First-principles data

RbKO2 (C2/c) by SCAN -> formation energy -1.2 eV/atom
IrMo2Ni (Pmmm, orthorhombic) by PET-OMAD-S (machine-learned potential) -> volume 14 Å³/atom